Calculated properties

Task: estimate the HSE result for the (0001) TaIr₃ surface (R3̄m) (11.1 Å slab).
Answer: average DOS within approximately ±0.2 eV of the Fermi level 0.481 states/eV per atom

Task: estimate the r2SCAN+SOC result for Y₆RhTe₂ (P31m).
Answer: average DOS within approximately ±0.4 eV of the Fermi level 0.945 states/eV per atom

Q: What does DD-RSH-CAM give for Si at the Bi position in Ca₄BiTe₂I (I4/mmm) (sublattice concentration 1/4) (remark: doubtful)?
A: The calculated largest energy gap near the Fermi level is 0.903 eV and the calculated HOMO-LUMO gap is 0.903 eV.

Q: What does r²SCAN give for Fe at the Mn position in Y₂MnNi₄P₃ (P4̄m2) (sublattice concentration 1/4)?
A: The average DOS within approximately ±0.4 eV of the Fermi level is 0.533 states/eV per atom, the spin polarization P close to the Fermi level is -3.48 %, the total spin moment per cell is 14.79 μB and the largest local magnetic moment (spin contribution) is 3.558 μB.

Task: estimate the vdW-DF-cx result for the (101̄0) VNi₃ surface (P6₃/mmc) (8.5 Å slab) (remark: doubtful: it includes the strain energy of another functional's geometry).
Answer: surface energy σ 3.04 J/m2

Task: estimate the r²SCAN result for the (010) Ag₇Cu₃ surface (Amm2) (4.0 Å slab).
Answer: surface energy σ 1.14 J/m2

Q: What does r2SCAN+D3(BJ) give for vanadium at the Ta position in TaSnS₄ (P2₁/m) (sublattice concentration 1/4)?
A: The average DOS within approximately ±0.4 eV of the Fermi level is 0.204 states/eV per atom, the spin polarization P close to the Fermi level is -0.39 %, the total spin moment per cell is 1.946 μB and the largest local magnetic moment (spin contribution) is 1.953 μB.

Task: estimate the GGA-PBEsol result for a film with its surfaces parallel to the (100) planes of ScAgGa (approximately 9 Å in thickness, {11-20}-oriented in the parent hexagonal frame, magnesium in place of the outermost silver).
Answer: mean nearest-neighbor separation 2.727 Å, thickness t measured between outermost atomic centres 7.464 Å and distance from a substituted site to the nearest host atom in the film 2.796 Å

Q: What does vdW-DF3-opt1 give for neutral antisite Ga on the In sublattice (site 1 of 4) in In₂Ga₂P₃As (P1) (32-atom supercell, elemental reference states) (remark: doubtful: it includes the strain energy of another functional's geometry)?
A: The formation enthalpy is -0.35 eV.

Task: estimate the r2SCAN+rVV10 result for Sc₃NiCu₂ (Cmmm).
Answer: volume per atom 16.3 A^3/atom

Task: estimate the HSE result for the (100) Ca₄Sb₂N surface (I4/mmm) (7.1 Å slab).
Answer: calculated band gap 0.00 eV

Q: What does TM give for the (112̄0) Na₂SrO₂ surface (P3̄m1) (11.2 Å slab)?
A: The VBM depth below vacuum is 3.63 eV.

Q: What does r2SCAN+rVV10 give for a neutral Co-on-Y antisite in Y2CoNiO6 (R-3) (40-atom cell)?
A: The total spin moment per cell is 16 μB and the largest local magnetic moment (spin contribution) is 2.872 μB.

Task: estimate the rev-vdW-DF2 result for a (100) film of CaRuSn (about 9 Å thick (on the ordered crystal's own axes), with Cd for the outermost Ca).
Answer: calculated band gap 0.00 eV

Task: estimate the r²SCAN result for the (112̄0) Zr₄C₂SbS surface (P6̄m2) (6.8 Å slab).
Answer: mean nearest-neighbor separation 2.356 Å, film thickness (nucleus to nucleus) 5.793 Å and shortest interatomic distance 2.188 Å

Q: What does DFT-LDA give for LaAgOSe (P4/nmm)?
A: The m_h* (harmonic average over directions) is 0.440 m_0.